- GdRhSi (space group Pnma): optPBE-vdW (remark: doubtful: it includes the strain energy of another functional's geometry) formation enthalpy -1.0 eV/atom
- Mg15AuC24 (space group Cm): PBE0 (remark: doubtful: the run may have ended in a false, metastable or unconverged electronic or spin state) theoretical width of the largest electronic gap close to EF 1.206 eV, theoretical ε(lowest unoccupied) − ε(highest occupied) 0.000 eV, highest spin moment of any atom 0.041 Bohr magnetons
- SiC2N4 (space group Pn-3m): B3PW91 lowest photon energy hν with α ≥ 10 μm⁻¹ 6.112 eV, R at 589 nm 5.369 %, real part of the complex refractive index at 589 nm 1.603, imaginary part of the refractive index at 589 nm 0.000, real part of the complex refractive index at 193 nm 2.721, imaginary part of the refractive index at 193 nm 0.657
- selenium disulfide (SeS2) (space group P1), gallium on the selenium site (site 1 of 2), on 1 of 12 sublattice sites: HSE06+D3(BJ) (remark: doubtful) theoretical width of the largest electronic gap close to EF 0.977 eV
- Sn2HfSiO6 (space group R3), sheet, 4 layers: HSE theoretical lowest direct band-gap energy E_dir 3.800 eV
- Ca5Hg3 (space group Fmmm), indium on the mercury site (9-fold site), on 1 of 12 sublattice sites: PET-OMat-S (machine-learned potential) substitution energy E_sub 0.3 eV
- HfAgZn (space group P4/nmm): GGA-PBEsol lowest Γ-point phonon frequency excluding acoustic modes (imaginary reported as negative) 73.86 cm⁻¹
- BaSrZnAl(11-20) surface (space group R3m), film thickness 6.7 Å: GGA-PBEsol density of states N(E) averaged over approximately EF ± 0.2 eV 1.184 states/eV per atom
- MgSn4Te5(11-20) surface (space group R-3m), film thickness 4.4 Å: GGA-PBEsol surface energy γ 0.2 J/m^2
- Sr2RuAlO6 (space group Fm-3m), lanthanum on the strontium site, on 1 of 8 sublattice sites: GGA-PBEsol (remark: not the ground state) substitution energy E_sub -2.3 eV
- W4AlSe8 (space group F-43m), bromine on the selenium site (4-fold site), on 1 of 16 sublattice sites: mBEEF (remark: doubtful: the cells may differ in a second way, such as a distortion that only some of them made, so their differences needn't come from the stated change) density of states N(E) averaged over approximately EF ± 0.4 eV 0.421 states/eV per atom
- Rb2OsO2F4 (space group C2/m), neutral rubidium monovacancy, 36 atoms/cell: GGA-PBEsol (remark: doubtful) cell spin magnetic moment 0.147 Bohr magnetons, highest spin moment of any atom 0.135 Bohr magnetons